Simulation summary

MgZnSi2O6 in C2/c was studied in HSE12, where its mean electron mass equals 0.46 m_e.
Ga2SeS in Pm was studied in DFT (LDA), where its mean electron mass equals 0.15 m_e.
Within r2SCAN+D3(BJ), a 2D sheet of WMo2S4Te2 in Cm (1 layer) is found to have a mean electron mass of 0.48 m_e.
Be4Hg2Zn2Te5Se3 in Cm was studied in DFT-r2SCAN, where its mean electron mass equals 0.14 m_e.